First-principles data

* Ga5AlP2As4 in R3, +1.2% uniaxial strain along [1-100]: DFT-LDA strain energy Es 1.174 meV per atom, uniaxial normal stress (compression negative) 1.449 GPa